Relaxed structures from a DFT study of interstitial Na at the perfect screw dislocation in ZnTe (F-43m)

They can include metastable forms and reference structures, such as a clean host or a free molecule. Learned potentials proposed many of the starting structures, and made any amorphous part.

The defect in the dipole's cell (NaTe288Zn288, charge +1), relaxed in r2SCAN:
577
Lattice="22.9788 -21.1906 2.1604 22.2197 21.1906 -2.162 0 0 17.2967" pbc="T T T"
Zn 32.449 11.053 -1.051
Te 14.898 10.067 -0.84
Te 29.932 10.215 -0.827
Zn 14.911 7.418 -0.734
Zn 17.393 10.96 -0.678
Te 17.39 13.608 -0.665
Zn 27.392 14.606 -0.682
Te 19.928 6.58 -0.558
Te 27.441 6.67 -0.617
Te 22.409 10.147 -0.602
Zn 24.898 11.061 -0.643
Te 24.897 13.707 -0.587
Zn 19.878 14.518 -0.563
Zn 22.41 7.501 -0.535
Zn 19.95 3.934 -0.371
Te 19.853 17.164 -0.415
Zn 22.333 18.086 -0.385
Te 22.241 20.728 -0.103
Zn 25.075 0.474 0.04
Te 22.624 -0.467 0.064
Zn 17.651 0.373 0.064
Te 15.211 -0.559 0.156
Te 29.967 -0.456 0.256
Te 6.109 3.15 0.337
Zn 22.709 -3.11 0.358
Te 27.745 -3.953 0.49
Zn 38.797 3.884 0.451
Zn 15.234 -3.174 0.561
Zn 8.56 4.088 0.646
Zn 30.259 -3.123 0.666
Te 36.298 2.956 0.652
Te 8.599 6.709 0.778
Te 32.837 -7.546 0.94
Zn 33.73 7.496 0.945
Zn 12.748 -6.669 0.954
Te 12.745 -4.04 0.965
Te 11.125 10.116 1.066
Te 33.717 10.143 1.065
Te 10.226 -7.491 1.234
Zn 35.359 -6.732 1.219
Zn 11.133 7.467 1.154
Te 35.361 -4.097 1.251
Te 31.194 6.727 1.3
Zn 13.641 10.95 1.294
Te 13.692 2.937 1.423
Zn 31.138 4.112 1.395
Zn 28.663 11.101 1.356
Te 28.669 13.745 1.447
Zn 7.666 -3.084 1.535
Te 16.167 6.523 1.465
Zn 26.164 7.554 1.54
Te 18.654 10.09 1.498
Te 26.169 10.198 1.503
Zn 16.132 14.482 1.489
Zn 37.847 -3.18 1.602
Zn 16.175 3.862 1.648
Te 23.682 6.636 1.634
Zn 18.655 7.439 1.582
Zn 21.142 11.005 1.557
Te 21.14 13.653 1.593
Zn 23.627 14.568 1.59
Te 5.151 -3.935 1.653
Te 28.694 3.158 1.738
Te 23.602 17.215 1.749
Te 21.234 3.06 1.824
Zn 23.7 3.994 1.81
Te 37.815 -0.557 1.991
Te 7.425 -0.416 1.96
Zn 40.264 0.377 2.074
Zn 2.479 0.473 2.064
Zn 13.821 0.308 2.217
Zn 21.355 0.427 2.187
Te 18.908 -0.514 2.25
Te 26.301 -0.428 2.264
Zn 28.717 0.561 2.302
Te 21.621 -18.129 2.438
Zn 24.095 -17.203 2.436
Zn 9.688 0.687 2.442
Te 23.976 -3.985 2.548
Zn 18.969 -3.154 2.545
Zn 4.844 4.037 2.513
Te 24.066 -14.56 2.626
Zn 26.454 -3.074 2.599
Te 40.086 3.006 2.555
Zn 19.042 -13.746 2.69
Zn 26.551 -13.65 2.698
Zn 21.524 -10.191 2.723
Te 21.518 -7.543 2.701
Zn 24.004 -6.636 2.697
Te 16.496 -4.067 2.714
Te 16.545 -14.652 2.808
Te 19.032 -11.098 2.788
Te 26.55 -11.004 2.764
Te 29.048 -7.463 2.843
Zn 16.507 -6.704 2.821
Te 9.873 3.245 2.838
Zn 29.045 -10.114 2.907
Te 31.579 -3.951 2.886
Zn 14.014 -10.207 3.006
Zn 31.562 -6.615 3.039
Zn 35.032 3.936 2.95
Te 14.007 -7.568 3.08
Te 34.257 -0.534 3.106
Te 34.997 6.582 3.054
Zn 11.505 -3.092 3.159
Zn 32.452 11.058 3.27
Te 36.618 -7.598 3.411
Zn 8.964 -6.576 3.442
Zn 34.099 -3.124 3.364
Te 11.645 -0.503 3.442
Te 12.4 6.564 3.37
Te 32.455 3.256 3.525
Zn 12.445 3.912 3.475
Zn 29.911 7.609 3.477
Te 14.901 10.067 3.483
Te 29.929 10.239 3.494
Te 8.974 -3.92 3.623
Zn 14.914 7.418 3.59
Zn 17.396 10.962 3.646
Zn 27.393 14.608 3.639
Te 27.426 6.705 3.707
Te 22.411 10.147 3.721
Zn 24.897 11.066 3.673
Te 17.392 13.61 3.658
Te 24.897 13.711 3.735
Te 39.092 -4.065 3.774
Te 19.929 6.581 3.766
Zn 22.411 7.501 3.785
Zn 19.881 14.518 3.761
Zn 41.572 -3.15 3.921
Zn 3.87 -3.068 3.856
Te 17.483 2.999 3.873
Zn 27.41 4.076 3.865
Te 19.858 17.165 3.905
Zn 22.337 18.085 3.938
Zn 32.271 0.712 3.967
Te 24.961 3.118 4.002
Zn 19.953 3.935 3.951
Te 41.509 -0.509 4.212
Te 3.734 -0.424 4.186
Zn 43.967 0.427 4.25
Zn 6.173 0.539 4.179
Te 22.246 20.728 4.216
Zn 36.44 0.327 4.26
Te 22.593 -0.468 4.389
Zn 17.651 0.374 4.388
Zn 25.027 0.487 4.363
Te 15.211 -0.558 4.481
Te 30.025 -0.421 4.475
Te 25.358 -18.084 4.575
Zn 20.345 -17.254 4.635
Te 20.232 -4.03 4.722
Zn 22.705 -3.11 4.682
Te 6.112 3.152 4.66
Te 20.312 -14.609 4.828
Zn 22.8 -13.696 4.8
Te 27.745 -3.944 4.806
Zn 38.793 3.887 4.777
Te 27.816 -14.516 4.862
Te 22.791 -11.049 4.881
Zn 25.282 -10.144 4.916
Te 25.277 -7.493 4.875
Zn 20.255 -6.675 4.86
Zn 15.236 -3.173 4.885
Zn 15.295 -13.748 5.01
Zn 17.774 -10.222 4.967
Te 17.768 -7.579 4.972
Zn 27.771 -6.605 4.973
Zn 30.249 -3.103 4.952
Te 36.302 2.957 4.983
Zn 8.562 4.092 4.968
Zn 30.304 -13.621 5.074
Te 15.273 -11.103 5.135
Te 30.312 -10.982 5.093
Te 8.6 6.714 5.1
Te 32.832 -7.514 5.241
Zn 32.833 -10.168 5.339
Zn 12.75 -6.667 5.277
Te 12.746 -4.038 5.289
Zn 33.738 7.514 5.273
Te 11.123 10.127 5.381
Te 33.721 10.157 5.389
Zn 35.353 -6.696 5.531
Te 35.347 -4.061 5.544
Zn 11.133 7.477 5.474
Te 10.227 -7.486 5.556
Te 31.192 6.767 5.613
Zn 13.64 10.958 5.611
Te 13.695 2.939 5.748
Zn 31.136 4.162 5.689
Zn 28.663 11.116 5.683
Te 16.169 6.526 5.79
Te 18.656 10.093 5.824
Te 26.166 10.222 5.828
Te 28.67 13.757 5.772
Zn 16.132 14.484 5.809
Zn 37.831 -3.171 5.931
Zn 7.666 -3.082 5.859
Zn 18.658 7.441 5.907
Zn 26.149 7.586 5.862
Zn 21.145 11.006 5.882
Te 21.14 13.654 5.919
Zn 23.629 14.565 5.917
Te 5.151 -3.933 5.976
Te 28.687 3.215 6.047
Zn 16.177 3.865 5.973
Te 23.679 6.644 5.961
Zn 23.695 4.002 6.14
Te 23.601 17.213 6.075
Te 21.232 3.064 6.153
Te 37.802 -0.544 6.327
Te 7.425 -0.414 6.285
Zn 40.255 0.386 6.397
Zn 2.483 0.474 6.386
Zn 28.675 0.615 6.445
Zn 13.823 0.311 6.543
Zn 21.345 0.432 6.518
Te 18.903 -0.512 6.579
Te 26.292 -0.421 6.566
Te 21.619 -18.129 6.762
Zn 24.093 -17.203 6.76
Zn 9.689 0.689 6.766
Zn 4.846 4.038 6.836
Te 24.066 -14.56 6.95
Te 23.982 -3.98 6.872
Zn 18.972 -3.153 6.872
Zn 26.46 -3.072 6.915
Te 40.084 3.012 6.881
Zn 19.043 -13.742 7.015
Zn 26.551 -13.649 7.022
Zn 21.527 -10.188 7.047
Te 21.522 -7.539 7.025
Zn 24.009 -6.634 7.021
Te 16.499 -4.064 7.04
Te 16.548 -14.648 7.134
Te 19.035 -11.095 7.112
Te 26.55 -11.003 7.087
Zn 16.51 -6.7 7.146
Zn 29.046 -10.115 7.23
Te 29.049 -7.464 7.164
Te 31.565 -3.949 7.19
Te 9.873 3.248 7.161
Zn 35.062 3.941 7.239
Zn 14.019 -10.2 7.33
Te 14.01 -7.562 7.404
Zn 31.565 -6.618 7.353
Te 34.996 6.592 7.379
Zn 11.507 -3.089 7.483
Te 34.231 -0.543 7.498
Zn 32.456 11.069 7.596
Te 36.617 -7.589 7.718
Zn 34.083 -3.142 7.667
Te 12.4 6.568 7.69
Zn 8.966 -6.57 7.765
Te 11.647 -0.499 7.766
Te 32.455 3.314 7.806
Zn 12.445 3.917 7.798
Zn 29.917 7.627 7.803
Te 14.898 10.075 7.804
Te 29.931 10.255 7.82
Te 8.976 -3.915 7.947
Zn 32.166 0.775 7.937
Zn 14.912 7.424 7.913
Te 27.422 6.75 8.024
Te 22.412 10.15 8.049
Zn 17.394 10.965 7.97
Zn 24.901 11.064 8.01
Te 17.388 13.614 7.982
Zn 27.395 14.607 7.968
Te 39.101 -4.062 8.089
Te 19.932 6.583 8.094
Zn 22.413 7.505 8.116
Te 24.899 13.709 8.064
Zn 19.877 14.52 8.085
Zn 3.869 -3.07 8.182
Zn 41.58 -3.148 8.24
Te 17.484 3.001 8.199
Zn 27.401 4.137 8.175
Te 19.851 17.167 8.233
Te 24.973 3.125 8.328
Zn 19.952 3.937 8.281
Zn 22.332 18.085 8.263
Te 41.522 -0.505 8.523
Te 3.731 -0.425 8.512
Zn 6.17 0.537 8.504
Te 22.238 20.727 8.545
Zn 36.454 0.394 8.559
Zn 43.978 0.43 8.568
Te 22.601 -0.464 8.713
Te 29.989 -0.464 8.658
Zn 17.653 0.377 8.719
Zn 25.032 0.489 8.687
Te 15.213 -0.555 8.808
Te 25.359 -18.083 8.897
Zn 20.344 -17.252 8.96
Te 20.242 -4.025 9.048
Zn 22.717 -3.108 9.011
Te 6.111 3.151 8.984
Zn 22.801 -13.695 9.124
Te 27.749 -3.954 9.129
Zn 38.78 3.892 9.1
Te 20.314 -14.607 9.152
Te 27.817 -14.515 9.185
Te 22.793 -11.048 9.205
Zn 25.283 -10.145 9.24
Te 25.278 -7.494 9.2
Zn 20.26 -6.671 9.185
Zn 15.237 -3.17 9.21
Zn 15.294 -13.742 9.334
Zn 17.777 -10.217 9.291
Te 17.773 -7.574 9.296
Zn 27.774 -6.619 9.299
Zn 30.27 -3.206 9.314
Te 36.283 2.985 9.317
Zn 8.561 4.091 9.292
Zn 30.304 -13.621 9.397
Te 30.313 -10.982 9.416
Te 8.599 6.712 9.424
Te 15.276 -11.096 9.459
Te 32.832 -7.513 9.561
Zn 12.753 -6.661 9.601
Te 12.748 -4.033 9.614
Zn 33.746 7.53 9.602
Zn 32.833 -10.167 9.66
Te 11.122 10.125 9.702
Te 33.727 10.171 9.713
Zn 35.357 -6.711 9.847
Te 35.367 -4.074 9.838
Zn 11.133 7.475 9.796
Te 10.229 -7.477 9.88
Te 31.201 6.792 9.934
Zn 13.638 10.96 9.935
Zn 28.667 11.107 10.019
Te 13.692 2.94 10.071
Zn 31.267 4.198 10.092
Te 16.167 6.528 10.112
Te 18.654 10.093 10.146
Te 28.671 13.75 10.101
Zn 16.126 14.487 10.133
Zn 37.844 -3.166 10.243
Zn 7.667 -3.082 10.183
Zn 18.656 7.442 10.232
Zn 26.164 7.567 10.22
Te 26.17 10.208 10.164
Zn 21.143 11.006 10.208
Te 21.139 13.654 10.242
Zn 23.628 14.566 10.243
Te 5.152 -3.934 10.302
Zn 28.44 0.8 10.301
Te 28.72 3.334 10.349
Zn 16.175 3.866 10.298
Te 23.684 6.644 10.29
Te 23.601 17.213 10.399
Te 21.237 3.064 10.479
Zn 23.698 4.005 10.467
Te 37.837 -0.531 10.605
Te 7.425 -0.415 10.609
Zn 40.287 0.402 10.706
Zn 2.477 0.471 10.713
Te 18.915 -0.509 10.906
Te 26.299 -0.442 10.908
Zn 13.821 0.312 10.868
Zn 21.362 0.432 10.854
Na 31.748 0.545 11
Te 21.623 -18.128 11.084
Zn 24.096 -17.202 11.083
Zn 9.688 0.688 11.09
Te 23.999 -3.974 11.201
Zn 18.975 -3.149 11.196
Te 40.09 3.021 11.198
Zn 4.844 4.034 11.16
Te 24.067 -14.559 11.274
Zn 19.044 -13.739 11.338
Zn 26.552 -13.65 11.346
Te 21.526 -7.535 11.349
Zn 24.014 -6.63 11.349
Zn 26.5 -3.117 11.269
Te 19.038 -11.091 11.436
Te 26.551 -11.004 11.411
Zn 21.529 -10.185 11.371
Te 16.502 -4.059 11.363
Te 16.549 -14.642 11.457
Te 29.052 -7.468 11.49
Zn 16.514 -6.695 11.469
Te 9.871 3.247 11.485
Zn 29.047 -10.118 11.555
Te 31.589 -3.956 11.553
Zn 34.981 3.97 11.605
Zn 14.025 -10.192 11.655
Te 14.014 -7.555 11.728
Zn 31.568 -6.622 11.679
Te 35.011 6.614 11.706
Zn 11.506 -3.089 11.808
Zn 32.454 11.06 11.925
Te 36.609 -7.585 12.048
Zn 34.164 -3.204 11.984
Te 34.304 -0.593 11.985
Te 12.398 6.568 12.014
Zn 8.966 -6.572 12.092
Te 11.646 -0.5 12.091
Te 32.495 3.194 12.13
Zn 12.443 3.916 12.121
Te 14.896 10.072 12.127
Zn 14.91 7.422 12.236
Zn 29.929 7.596 12.154
Te 29.933 10.23 12.153
Te 8.975 -3.917 12.273
Zn 17.392 10.964 12.292
Zn 24.899 11.063 12.337
Te 17.387 13.612 12.301
Zn 27.394 14.605 12.294
Te 39.086 -4.057 12.417
Te 19.93 6.582 12.417
Te 27.44 6.688 12.371
Zn 22.412 7.502 12.443
Te 22.41 10.148 12.373
Te 24.897 13.708 12.389
Zn 19.877 14.519 12.408
Zn 3.869 -3.07 12.506
Te 17.483 3 12.522
Zn 41.569 -3.146 12.568
Zn 19.952 3.937 12.605
Zn 27.423 4.05 12.583
Te 19.853 17.166 12.552
Zn 22.334 18.085 12.586
Te 24.969 3.121 12.655
Te 3.732 -0.426 12.835
Zn 6.17 0.536 12.828
Te 41.501 -0.504 12.858
Zn 36.584 0.344 12.851
Zn 43.964 0.427 12.898
Te 22.24 20.727 12.866
Te 22.633 -0.462 13.041
Zn 17.654 0.376 13.042
Te 15.213 -0.556 13.131
Zn 25.074 0.507 13.055
Te 25.357 -18.085 13.222
Zn 20.349 -17.247 13.28
Zn 22.718 -3.107 13.337
Te 6.11 3.149 13.309
Zn 22.802 -13.694 13.447
Te 20.243 -4.023 13.369
Zn 38.792 3.896 13.422
Te 20.315 -14.604 13.476
Te 27.815 -14.519 13.51
Te 22.793 -11.048 13.529
Te 25.281 -7.496 13.525
Zn 20.262 -6.669 13.509
Te 27.781 -3.957 13.473
Zn 15.236 -3.171 13.534
Te 30.391 -0.52 13.49
Zn 17.782 -10.212 13.616
Zn 25.283 -10.146 13.564
Te 17.775 -7.57 13.62
Zn 27.776 -6.612 13.624
Te 36.31 2.958 13.607
Zn 8.56 4.088 13.617
Zn 15.301 -13.73 13.658
Zn 30.302 -13.626 13.722
Te 30.31 -10.989 13.742
Zn 30.301 -3.139 13.695
Te 8.598 6.71 13.749
Te 15.281 -11.087 13.784
Te 32.827 -7.53 13.892
Zn 12.751 -6.665 13.927
Te 12.747 -4.036 13.938
Zn 33.726 7.502 13.917
Zn 32.832 -10.18 13.984
Te 11.12 10.12 14.031
Te 33.717 10.147 14.042
Zn 32.927 -0.411 14.103
Zn 11.131 7.471 14.122
Te 10.228 -7.485 14.207
Zn 35.351 -6.733 14.194
Te 35.355 -4.096 14.216
Zn 31.185 4.057 14.28
Te 31.202 6.694 14.269
Zn 13.638 10.945 14.264
Zn 28.665 11.101 14.341
Te 13.691 2.939 14.394
Te 16.165 6.526 14.436
Te 28.67 13.745 14.425
Zn 7.665 -3.084 14.509
Zn 26.167 7.557 14.535
Te 18.651 10.093 14.47
Te 26.17 10.199 14.484
Zn 21.141 11.006 14.531
Zn 16.132 14.471 14.46
Te 5.151 -3.935 14.627
Zn 37.836 -3.201 14.591
Zn 16.174 3.865 14.62
Te 23.684 6.638 14.613
Zn 18.653 7.442 14.555
Te 21.137 13.655 14.566
Zn 23.626 14.567 14.566
Te 28.735 3.104 14.698
Te 23.599 17.214 14.723
Te 21.236 3.06 14.802
Zn 23.699 3.997 14.803
Te 7.423 -0.417 14.934
Te 37.815 -0.558 14.972
Zn 2.479 0.472 15.035
Zn 40.271 0.391 15.058
Te 18.916 -0.512 15.225
Te 26.348 -0.436 15.222
Zn 13.819 0.31 15.19
Zn 21.365 0.426 15.17
Zn 28.795 0.482 15.278
Te 21.619 -18.13 15.408
Zn 24.093 -17.206 15.407
Zn 9.686 0.686 15.415
Te 23.986 -3.986 15.522
Zn 18.972 -3.152 15.518
Te 40.088 3.014 15.524
Zn 4.843 4.034 15.485
Te 24.063 -14.564 15.598
Zn 26.468 -3.084 15.572
Zn 19.047 -13.74 15.663
Zn 26.548 -13.657 15.67
Te 26.543 -11.013 15.736
Zn 21.528 -10.188 15.696
Te 21.522 -7.54 15.673
Zn 24.009 -6.637 15.671
Te 16.499 -4.064 15.687
Te 16.552 -14.642 15.78
Te 19.037 -11.093 15.761
Te 29.037 -7.488 15.82
Zn 16.509 -6.701 15.794
Te 9.871 3.245 15.81
Zn 29.038 -10.133 15.881
Te 31.561 -4.051 15.907
Zn 35.064 3.922 15.882
Zn 14.014 -10.204 15.979
Zn 31.562 -6.697 16.035
Te 34.994 6.572 16.022
Te 14.009 -7.565 16.053
Zn 11.505 -3.091 16.132
Te 12.397 6.565 16.34
Te 36.616 -7.603 16.381
Zn 8.965 -6.576 16.416
Zn 34.071 -3.301 16.365
Te 34.14 -0.631 16.403
Te 11.644 -0.502 16.415
Zn 12.443 3.913 16.446
Zn 29.926 7.576 16.448
Te 32.463 3.26 16.488
Te 8.974 -3.92 16.596
Te 39.102 -4.075 16.746
Zn 3.867 -3.07 16.83
Te 17.481 2.998 16.844
Zn 27.449 4.03 16.829
Zn 41.58 -3.151 16.891
Te 24.981 3.106 16.974
Zn 32.136 0.781 17.07
Te 41.518 -0.51 17.184
Te 3.73 -0.426 17.16
Zn 36.576 0.388 17.171
Zn 43.975 0.428 17.221
Zn 6.169 0.536 17.153
Te 25.357 -18.085 17.546
Zn 20.35 -17.252 17.607
Te 20.236 -4.029 17.693
Te 20.313 -14.609 17.801
Te 27.814 -14.52 17.835
Zn 22.801 -13.697 17.773
Te 25.275 -7.498 17.85
Zn 20.256 -6.675 17.832
Te 22.791 -11.05 17.854
Zn 17.773 -10.223 17.94
Zn 25.281 -10.147 17.89
Te 17.768 -7.579 17.944
Zn 27.768 -6.609 17.948
Zn 15.29 -13.751 17.98
Zn 30.301 -13.628 18.048
Te 15.272 -11.105 18.108
Te 30.31 -10.99 18.069
Zn 32.835 -10.193 18.322
